Computed values

At the LAK on r2SCAN geometries level, an O atom (neighbours Zn at 1.97 Å (which has 3 O), Zn at 2.04 Å (4 O), In at 2.20 Å (6 O), In at 2.25 Å (6 O); 3.54 Å from the defect) at an O vacancy holding one H (charge 0; as H on metal; the missing O was bonded to 1 In, 1 Ga and 1 Zn; nearest metals In at 1.8 Å, Zn at 2.0 Å, Ga at 2.3 Å, In at 3.7 Å and Zn at 4.1 Å) in underdense amorphous InGaZnO4 of density 4.75 g/cm³ (remark: not checked against measurements; a learned potential made the glass; this form is never the stable one in HSE06) shows an isotropic hyperfine interaction constant of the ¹⁷O nucleus of -19.9 MHz, a principal value of A(¹⁷O) with the smallest magnitude of -15.3 MHz, a ¹⁷O hyperfine coupling Ayy (intermediate-magnitude principal value) of -15.4 MHz and a largest-magnitude ¹⁷O A-tensor principal component of -28.9 MHz.